First-principles data

Pb<sub>4</sub>Ge<sub>3</sub>Si<sub>3</sub> (Imm2), using the Sn<sub>4</sub>Ge<sub>3</sub>Si<sub>3</sub> cell parameters; HSE06; density of states within about 0.2 eV of the Fermi energy 0.105 states/eV per atom
Sc-Rh-Au compound ScRhAu<sub>2</sub> (I4/mmm); MS2; density of states within about 0.2 eV of the Fermi energy 0.388 states/eV per atom; ⟨v<sub>F</sub>⟩ 3.640 10⁵ m/s
Au-Zn compound Au<sub>3</sub>Zn<sub>2</sub> (Immm), using the Au<sub>3</sub>Cu<sub>2</sub> cell parameters; PBEsol; density of states within about 0.2 eV of the Fermi energy 0.251 states/eV per atom
Y<sub>2</sub>GeS (R-3m); PBEsol; density of states within about 0.2 eV of the Fermi energy 0.296 states/eV per atom; ⟨v<sub>F</sub>⟩ 4.495 10⁵ m/s
hafnium niobium aluminum carbide Hf<sub>3</sub>NbAl<sub>2</sub>C<sub>2</sub> (P3m1); HSE06; density of states within about 0.2 eV of the Fermi energy 0.220 states/eV per atom
Mg-Ni-Cu-Sn compound MgNiCuSn (F-43m); r2SCAN; density of states within about 0.2 eV of the Fermi energy 0.284 states/eV per atom; ⟨v<sub>F</sub>⟩ 9.204 10⁵ m/s; direction-averaged Drude plasma frequency 6.520 eV; bulk resistivity × MFP, directional mean 10.83 10⁻¹⁶ Ω m²
barium silver gold arsenide Ba<sub>2</sub>AgAuAs<sub>2</sub> (P-6m2); PBEsol; density of states within about 0.2 eV of the Fermi energy 0.060 states/eV per atom; G<sub>Hill</sub> 33.48 GPa; modulus of elasticity (Hill average) 83.80 GPa; C11 124.0 GPa; C12 44.07 GPa; C13 30.39 GPa
Zr-Ti compound ZrTi<sub>5</sub> (Cmmm); r2SCAN; density of states within about 0.2 eV of the Fermi energy 1.642 states/eV per atom; direction-averaged Drude plasma frequency 3.357 eV; bulk resistivity × MFP, directional mean 10.77 10⁻¹⁶ Ω m²